AlCoCl6 (space group C2/m, No. 12); SCAN+rVV10 (remark: doubtful); effective mass of electrons 5.73 m₀
MgCaPF (space group P4/nmm, No. 129); SCAN+rVV10; effective mass of electrons 0.41 m₀
baddeleyite (zirconium oxide), +3% shear strain between [010] and [100]; r2SCAN meta-GGA; effective mass of electrons 1.57 m₀
TlMgSbBr6 (space group P312); HSE06 hybrid DFT; effective mass of electrons 1.07 m₀
AlIn3P3As (space group Cm, No. 8), +2.4% biaxial strain in the (010) plane; DFT (PBEsol); effective mass of electrons 0.06 m₀
Tl3SeO4F (space group I4/mcm, No. 140), +2.4% uniaxial strain along [001], other dimensions held; DFT (PBEsol); effective mass of electrons 0.52 m₀
PbMg2S3 (space group P3m1); DFT (PBEsol); effective mass of electrons 0.67 m₀
C20H10N4O2 (space group P-1), at 4 GPa; SG4; effective mass of electrons 1.30 m₀
C11H12FIN4O3 (space group P1, No. 1); rVV10; effective mass of electrons 1.94 m₀
W2MoS4Te2 (space group Cm), -2% uniaxial strain along [010]; rev-vdW-DF2; effective mass of electrons 0.60 m₀
C4H5N3O2 (space group P1, No. 1), +3% uniaxial strain along [100]; rVV10 (remark: doubtful); effective mass of electrons 2.47 m₀
MnMg4STe4 (space group I-4, No. 82); mBEEF (remark: doubtful); effective mass of electrons 1.84 m₀
BiLaRb2Se4 (space group P2/m, No. 10), at 1 GPa; r2SCAN meta-GGA (remark: doubtful); effective mass of electrons 0.35 m₀
C6H11AuCl2S3 (space group P212121, No. 19), +1% uniaxial strain along [001]; HSE06+D3; effective mass of electrons 2.24 m₀
gallium monosulfide (space group R-3m, No. 166), -1% biaxial strain in the (10-10) plane; HSE06+D3; effective mass of electrons 0.51 m₀
Sr4Sb2S (space group I4/mmm, No. 139); DFT-LDA (remark: doubtful); effective mass of electrons 0.34 m₀
NbTa3O10 (space group Cm, No. 8), at 4 GPa; HSE06 hybrid DFT (remark: doubtful); effective mass of electrons 0.45 m₀
C3H12AlN (space group R3m, No. 160), at 3 GPa; r2SCAN+D3(BJ)-ATM (remark: doubtful); effective mass of electrons 1.83 m₀
Zn5SeTe4 (space group I-4m2, No. 119); r2SCAN meta-GGA; effective mass of electrons 0.12 m₀
carbon diselenide (space group P42/mnm, No. 136), at 3 GPa; r2SCAN+D3(BJ) (remark: doubtful); effective mass of electrons 0.65 m₀
AuKRbAs (space group P21/m, No. 11); DFT (PBEsol); effective mass of electrons 0.29 m₀
InTlSc2Se4 (space group P2/m, No. 10); r2SCAN meta-GGA (remark: doubtful); effective mass of electrons 0.82 m₀
Zn6Mg2Cs2As3P3 (space group Fmm2, No. 42), Fmm2 order with 57% unlike pairs; r2SCAN meta-GGA; effective mass of electrons 0.24 m₀
B1 magnesium sulphide; AM05; effective mass of electrons 0.34 m₀